First-principles data

With DFT (LDA), we obtain for the (111) surface plane of CIn2Ni6 (Fm-3m, cubic) (film thickness 13.0 Å) (remark: doubtful: it includes the strain energy of another functional's geometry) a surface energy of 1.8 J/m2. Calculations on the (111) surface plane of Ga2Mg6N (Fm-3m, cubic) (film thickness 14.9 Å) with DFT (PBEsol) yield a surface energy of 0.8 J/m2.